DFT results

| Formula | Symmetry | Case | Functional | Remark | C$_{Q}$(⁶⁹Ga) [MHz] | Voronoi spin population of the atom [electrons] |
|---|---|---|---|---|---|---|
| wurtzite gallium mononitride | No. 186 | vacancy-magnesium pair (v$_{\mathrm{N}}$–Mg$_{\mathrm{Ga}}$), charge +1, spin 1/2, about Cs symmetry, nucleus: Ga with 4 N at 1.93 to 1.98 Å, 3.06 Å from the atom with the most spin, mean of 2 alike, the higher in isotropic coupling's size of 2 such | DD-PBE0 on HSE06 geometries | this charge is never the stable one | 12.0 | 0.004 |